Computed values

a-Si0.71La0.21B0.08O0.459N0.931 | r2SCAN+rVV10 (remark: a learned potential made the glass) | density: 3.761 g/cm³ | elastic modulus (E): 141 GPa | average cation coordination number: 4.52 | average distance between bonded atoms: 1.980 angstrom | energy of formation from the elements: -1.81 eV/atom
amorphous 75SiO2–14.4Al2O3–10.6Y2O3 (mol%) | r2SCAN (remark: a learned potential made the glass) | ε(0): 6.51
a-Hf0.48Al0.26La0.26O1.468N0.181 | r2SCAN+rVV10 (remark: a learned potential made the glass) | density: 7.154 g/cm³ | elastic modulus (E): 120 GPa | average cation coordination number: 5.77 | average distance between bonded atoms: 2.170 angstrom | energy of formation from the elements: -3.37 eV/atom
a-As48Ag5Se47 | r2SCAN with HSE06's shift (remark: a learned potential made the glass) | n (λ = 1550 nm): 3.266
a-As40Si29Te31 | r2SCAN with HSE06's shift (remark: a learned potential made the glass) | n (λ = 1550 nm): 3.665
amorphous 74.7SnO2–9.9In2O3–15.4ZnO (mol%) | r2SCAN (remark: a learned potential made the glass) | ε(0): 15.2
amorphous Si47B25Zn16La12 oxide | r2SCAN with HSE06's shift (remark: a learned potential made the glass) | n (λ = 633 nm): 1.623
amorphous Si68Sr32 oxynitride with 26% N | r2SCAN (remark: a learned potential made the glass) | ε(0): 8.58
amorphous 57SiO2–35.5MgO–7.5Y2O3 (mol%) | HSE06 (remark: a learned potential made the glass) | calculated electronic gap counting tail states: 5.56 eV
a-Ga18As6Te76 | r2SCAN with HSE06's shift (remark: a learned potential made the glass) | n (λ = 1550 nm): 4.231
amorphous 85.4SiO2–8.1La2O3–6.5MgO (mol%) | HSE06 (remark: a learned potential made the glass) | calculated electronic gap counting tail states: 5.79 eV
amorphous Al55Sr21Si15La9 oxide | a learned potential | density: 3.498 g/cm³ | number density: 70.75 atoms/nm³ | average cation coordination number: 4.959
amorphous 70.1HfO2–29.9La2O3 (mol%) | r2SCAN (remark: a learned potential made the glass) | ε(0): 22.3
amorphous Al64Hf26Y10 oxide | r2SCAN (remark: a learned potential made the glass) | ε(0): 11.8
amorphous Sn75W15Ga10 oxide | r2SCAN (remark: a learned potential made the glass) | ε(0): 14.1
a-Si0.55Ca0.18Mg0.18Al0.09O1.261N0.223 | r2SCAN+rVV10 (remark: a learned potential made the glass) | density: 2.835 g/cm³ | elastic modulus (E): 99.8 GPa | average cation coordination number: 4.61 | average distance between bonded atoms: 1.933 angstrom | energy of formation from the elements: -2.79 eV/atom
a-Ge49Sb6Se27Te18 | r2SCAN+rVV10 (remark: a learned potential made the glass) | density: 5.162 g/cm³ | elastic modulus (E): 32.6 GPa | mean coordination number ⟨r⟩: 3.06 | average distance between bonded atoms: 2.565 angstrom | energy of formation from the elements: -0.0252 eV/atom
amorphous 91.9TiO2–8.1Nb2O5 (mol%) | r2SCAN (remark: a learned potential made the glass) | ε(0): 31.1
amorphous 65.1ZnO–16.3In2O3–18.6SiO2 (mol%) | r2SCAN (remark: a learned potential made the glass) | ε(0): 13.0
amorphous Ge50Se30S20 | r2SCAN with HSE06's shift (remark: a learned potential made the glass; this method failed a lab check: Tauc gap, between like materials) | calculated Tauc band gap: 0.936 eV
a-Si52C26N22 (mass density 2.843 g cm⁻³) | r2SCAN+rVV10 (remark: a learned potential made the glass) | elastic modulus (E): 263 GPa | average distance between bonded atoms: 1.908 angstrom | energy of formation from the elements: -0.281 eV/atom | pressure P: -7.0 GPa
amorphous Al61Si34Ti5 oxide | r2SCAN+rVV10 (remark: a learned potential made the glass) | density: 2.889 g/cm³ | elastic modulus (E): 118 GPa | average cation coordination number: 4.36 | average distance between bonded atoms: 1.754 angstrom | energy of formation from the elements: -3.10 eV/atom
amorphous Si63Ca32Y5 oxynitride with 47% N | r2SCAN+rVV10 (remark: a learned potential made the glass) | density: 3.050 g/cm³ | elastic modulus (E): 119 GPa | average cation coordination number: 4.82 | average distance between bonded atoms: 2.051 angstrom | energy of formation from the elements: -2.27 eV/atom
amorphous Co63Fe19B18 | r2SCAN (remark: a learned potential made the glass) | density: 8.170 g/cm³ | mean coordination number ⟨r⟩: 12.3 | average distance between bonded atoms: 2.431 angstrom | energy of formation from the elements: 0.0204 eV/atom